{"formula": "AlHMe2 adsorbed on bare Ru(0001)", "case": "coverage 0.99 per nm², intact", "xc": "rev-vdW-DF2", "remark": "at best metastable, as a reacted form is lower in r2SCAN+rVV10", "length of the shortest adsorbate-to-surface Al-Ru bond [angstrom]": 2.49}
{"formula": "Al(CH3CH(CH2)CH3)F2 adsorbed on Al-terminated RuAl(100)", "xc": "rev-vdW-DF2", "d(Al_ads–Ru_surf), shortest [angstrom]": 2.58, "shortest adsorbate-surface Al-Al bond length [angstrom]": 2.69, "d(F_ads–Al_surf), shortest [angstrom]": 1.88, "Al–C bond length in the adsorbate [angstrom]": 1.98, "longest intra-adsorbate C-C bond length [angstrom]": 1.54, "Al–F bond length in the adsorbate [angstrom]": 1.84}